DFT results

We ran r2SCAN+rVV10//rev-vdW-DF2 on the reaction CHC(O)CHCC(C)CC* + O* → CCC(C)CCHC(C)O* + OH* on the Ru(101̄1) surface (remark: the same calculation in rev-vdW-DF2 missed its lab check) and found that its ΔE‡ from the separately adsorbed reactants is 1.79 eV. When the surface step MoF₆* + H* → MoF₅* + HF* on an Mo(110) slab carrying 5.3 preadsorbed H atoms per nm² (1.12 nm² cell) is calculated with r2SCAN+rVV10//rev-vdW-DF2 (remark: the same calculation in rev-vdW-DF2 missed its lab check on clean surfaces' barriers; only an estimate, as no saddle converged; further bonds break past the saddle), the ΔE‡ from the separately adsorbed reactants is 0.90 eV.